DFT results

The (101) surface of ZnGa2S4 (I-42m) (9.3 Å film) was studied in DFT-r2SCAN, where its E_vac − E_CBM equals 4.01 eV.